BaBPO<sub>5</sub> in P3<sub>2</sub>21, no. 154
functional: DFT-r2SCAN
crystal density: 4.19 g/cc
energy above the lowest-energy combination of other phases: -21 meV/atom
E<sub>coh</sub> per atom: 6.11 eV atom⁻¹

Th2C2As in C2/m
functional: DFT-r2SCAN
average volume per atom: 20.2 Å^3/atom

Ti3GeO8 in I-42m
functional: DFT-r2SCAN
magnetic moment: 0.00 μB/atom

CrO(PO<sub>4</sub>) in P4/n, no. 85
functional: r²SCAN+U+rVV10
enthalpy of formation: -2.07 eV atom⁻¹

Hf<sub>3</sub>Al<sub>3</sub>C(111) in Fd-3m, no. 227
functional: DFT-r2SCAN
γ<sub>surf</sub>: 1.84 J m⁻²

SrZn<sub>2</sub>O<sub>3</sub> in Cmc2<sub>1</sub>, no. 36
functional: HSE06 with spin-orbit coupling where it matters, at 300 K
electron density-of-states effective mass (HSE06): 0.33 m₀

La<sub>3</sub>Al<sub>11</sub> in Immm, no. 71
functional: anisotropic Eliashberg theory in r²SCAN
r2SCAN superconducting critical temperature from the anisotropic Eliashberg equations with any spin–orbit coupling (SOC) correction applied: 0.0 K

IrGeAs in P2<sub>1</sub>/c, no. 14
functional: DFT-r2SCAN
crystal density: 11.03 g/cc
energy above the lowest-energy combination of other phases: 6 meV/atom
E<sub>coh</sub> per atom: 5.03 eV atom⁻¹
DOS at E<sub>F</sub>: 0.03 per eV per atom

Sc<sub>2</sub>GaS in Cmcm, no. 63
functional: r²SCAN+rVV10
remark: without scattering by electrons; metallic, and in good metals electrons carry most of the heat; the lattice part leaves out scattering by electrons, so may be too high
BTE-calculated LTC along the a axis at 300 K using r2SCAN: 13.65 W m⁻¹ K⁻¹
b-axis κ<sub>l</sub> at T = 300 K obtained by solving the BTE with the r²SCAN functional: 8.23 W m⁻¹ K⁻¹
lattice thermal conductivity along the c axis at 300 K (BTE, r2SCAN): 15.65 W m⁻¹ K⁻¹
isotope-pure κ<sub>ph</sub> at T = 300 K, averaged over directions (BTE, r2SCAN): 12.70 W m⁻¹ K⁻¹
largest principal value of the r2SCAN BTE lattice thermal conductivity tensor at 300 K: 15.65 W m⁻¹ K⁻¹

In<sub>4</sub>BiSb<sub>3</sub> in P-43m, no. 215
functional: r²SCAN+rVV10
crystal density: 6.05 g/cc
energy above the lowest-energy combination of other phases: 2 meV/atom
E<sub>coh</sub> per atom: 2.85 eV atom⁻¹
DOS at E<sub>F</sub>: 0.00 per eV per atom

LaP2 in Cc
functional: DFT-r2SCAN
largest principal value of the r2SCAN BTE lattice thermal conductivity tensor at 300 K: 3.19 W m⁻¹ K⁻¹

CaZnBi<sub>2</sub>(107) in I4/mmm, no. 139
functional: DFT-r2SCAN
γ<sub>surf</sub>: 0.45 J m⁻²